Crystal & Space group & System & Method & Remark & Result \\
\hline
Y3PdAg2 intermetallic & P4/mmm & - & HSE06 & - & density of states within about 0.2 eV of the Fermi level 0.633 states/eV per atom \\
LaRuGe3 (lanthanum ruthenium germanide) & I4mm & - & r2SCAN & - & density of states within about 0.2 eV of the Fermi level 0.376 states/eV per atom; Drude plasma energy (mean over directions) 3.983 eV; Drude plasma energy (in the basal plane) 3.475 eV; Drude plasma energy (along c) 4.842 eV; resistivity times mean free path, ρλ (mean over directions) 18.31 10⁻¹⁶ Ω m²; resistivity times mean free path, ρλ (in the basal plane) 23.71 10⁻¹⁶ Ω m² \\
HfTiMoCu intermetallic & P4mm & using the HfTiMoPd cell parameters & PBEsol & - & density of states within about 0.2 eV of the Fermi level 0.933 states/eV per atom; mean Fermi velocity 3.457 10⁵ m/s \\
ZrAgZn2 & F-43m & - & HISS & - & density of states within about 0.2 eV of the Fermi level 0.294 states/eV per atom; mean Fermi velocity 8.115 10⁵ m/s; shear modulus (Hill average) 34.54 GPa; Young's modulus (Hill average) 93.94 GPa; elastic constant C11 134.6 GPa; elastic constant C12 100.1 GPa \\
MnNi5 intermetallic & Cmmm & applied [100]–[010] shear of +1.12% & HSE06 & - & density of states within about 0.2 eV of the Fermi level 0.291 states/eV per atom; spin polarisation near the Fermi level -25.03 %; largest spin moment on one atom 4.001 μB; energy relative to the unstrained cell 0.426 meV/atom; shear stress 1.090 GPa \\
AgBrCl & P21/m & -1% strain applied along the [010] axis & r2SCAN+D4 & - & density of states within about 0.2 eV of the Fermi level 0.723 states/eV per atom \\
YCuInAl4 intermetallic & P4/mmm & - & PBEsol & - & density of states within about 0.2 eV of the Fermi level 0.382 states/eV per atom; shear modulus (Hill average) 30.41 GPa; Young's modulus (Hill average) 81.05 GPa; elastic constant C11 140.1 GPa; elastic constant C12 46.60 GPa; elastic constant C13 55.22 GPa \\
CaAu2P (calcium gold phosphide) & Cm & - & HSE06 & - & density of states within about 0.2 eV of the Fermi level 0.362 states/eV per atom; mean Fermi velocity 5.193 10⁵ m/s \\
WInO4 (tungsten indium oxide) & Cmmm & - & r2SCAN & - & density of states within about 0.2 eV of the Fermi level 0.183 states/eV per atom \\
Ti2SnN (titanium tin nitride) & R-3m & - & PBEsol & - & density of states within about 0.2 eV of the Fermi level 0.706 states/eV per atom; mean Fermi velocity 3.819 10⁵ m/s; shear modulus (Hill average) 61.49 GPa; Young's modulus (Hill average) 161.7 GPa; elastic constant C11 248.3 GPa; elastic constant C12 96.78 GPa \\
Sc3ZnAl2 intermetallic & P4/mmm & under biaxial strain of -3% in the (110) plane & PBEsol & - & density of states within about 0.2 eV of the Fermi level 0.565 states/eV per atom; energy relative to the unstrained cell 21.92 meV/atom; mean in-plane stress, positive in tension -6.702 GPa \\
AgZrRuRh intermetallic & F-43m & - & LDA & - & density of states within about 0.2 eV of the Fermi level 1.071 states/eV per atom; mean Fermi velocity 2.584 10⁵ m/s \\
MoPdGa intermetallic & P-6m2 & - & WC & doubtful: the cell isn't fully relaxed & density of states within about 0.2 eV of the Fermi level 0.804 states/eV per atom; mean Fermi velocity 4.048 10⁵ m/s \\
WMoRu2 intermetallic & Cmmm & using the WMoPt2 cell parameters & OFR2 & - & density of states within about 0.2 eV of the Fermi level 1.208 states/eV per atom; mean Fermi velocity 4.377 10⁵ m/s \\
Nb2Co intermetallic & I4/mcm & - & r2SCAN & - & density of states within about 0.2 eV of the Fermi level 0.865 states/eV per atom \\
Sc4InN2S & P-6m2 & using the Sc4InC2S cell parameters & LAK & - & density of states within about 0.2 eV of the Fermi level 0.476 states/eV per atom \\